Simulation summary

With r2SCAN+rVV10, we obtain for C₁₁H₁₄Cl₂O [#4] a hole mass along an axis tilted 4° from [101] of 5.6 m₀ and a m*h,b of 28 m₀.

Calculations on C₅H₉CuNO₅ [#2] with r2SCAN+rVV10 yield a Cu NQCC (absolute value) of 90.7 MHz and a Cu NQR frequency ν_NQR (highest line) of 45.4 MHz.

With DFT (r2SCAN), we obtain for ZrTaOs [Imma] an average net Bader charge per Zr atom of 1.52 e, an average net Bader charge per Ta atom of 0.39 e and an average net Bader charge per Os atom of -1.91 e.

With DFT (r2SCAN), we obtain for CaAgO₂ [#65] an average net Bader charge per Ag atom of 0.83 e, an average net Bader charge per Ca atom of 1.56 e and an average net Bader charge per O atom of -1.20 e.

With DFT (r2SCAN), we obtain for CuScSnSe₃ [#62] a mean Cu Bader volume of 14.4 Å3, a mean Sc Bader volume of 10.9 Å3, a mean Sn Bader volume of 27.0 Å3 and a mean Se Bader volume of 30.1 Å3.

With DFT (r2SCAN), we obtain for Sr3Al2HfO8 [P-3m1] an average net Bader charge per Sr atom of 1.62 e, an average net Bader charge per Al atom of 2.55 e, an average net Bader charge per Hf atom of 2.69 e and an average net Bader charge per O atom of -1.58 e.

With hybrid DFT (HSE06), we obtain for Ca₂AuP [#38] a calculated fundamental gap including spin–orbit effects of 0.00 eV.

Calculations on RbAuZrTe3 [P21/m] with r2SCAN+rVV10 yield an effective electron mass in the b direction of 0.27 m₀, an electron effective mass in a direction tilted 9 degrees from the a axis of 0.89 m₀ and an electron effective mass at 9° from the normal to the ab plane of 2.6 m₀.

With DFT (r2SCAN), we obtain for SrAu3Al2 [Cmcm] a 400–700 nm absorption cross section per volume of a sphere in water in the small-particle limit of 21 μm²/μm³ and a 700–1350 nm absorption cross section per volume of a sphere in water in the small-particle limit of 5.9 μm²/μm³.

Calculations on Y₃Ag₂Si₄ [#12] with DFT (r2SCAN) yield an Y 4d contribution to N(EF) in states per eV per Y atom of 0.70, an Ag 4d contribution to N(EF) in states per eV per Ag atom of 0.047 and a Si 3p contribution to N(EF) in states per eV per Si atom of 0.13.

Calculations on ScZr3Pd12 [P4/mmm] with DFT (r2SCAN) yield a Vzz at the Sc nucleus of 0.16 ×10²¹ V/m², an EFG asymmetry parameter η at the Sc site of 0.00, a Sc NQCC (absolute value) of 0.863 MHz and a Sc NQR frequency ν_NQR (highest line) of 0.185 MHz.

With DFT (r2SCAN), we obtain for Ni₂AuSn₄ [#166] a CIELAB lightness of 82, an a* (CIELAB colour) of -1, a CIE b* of -3 and a CIELAB chroma of 3.